Calculations on Pb2GeSiO8 in Pm with SCAN yield a directionally averaged hole effective mass (harmonic mean) of 3.170 m₀.

Calculations on ZnGa2Se4 in I-4, tetragonal (fixed CdGa2Se4 cell) with GLLB-SC yield a directionally averaged hole effective mass (harmonic mean) of 0.428 m₀.

With SCAN, we obtain for MgAl2SnO6 in R32, rhombohedral (at 4 GPa) a directionally averaged hole effective mass (harmonic mean) of 0.743 m₀.

With DFT-r2SCAN, we obtain for YSc2Al2N5 in R-3m, rhombohedral a directionally averaged hole effective mass (harmonic mean) of 0.451 m₀.